Computed values

cubic HfIrCu4 intermetallic (F-43m, no. 216), point defect Nb_Hf, 1/4 substitution by HSE06 => DOS near EF (about ±0.4 eV) 0.446 states/eV per atom
tetragonal TaRu5Si4 (tantalum ruthenium silicide) (P4/mmm, no. 123), (110) slab, film thickness 6.2 Å by r2SCAN => DOS near EF (about ±0.2 eV) 0.418 states/eV per atom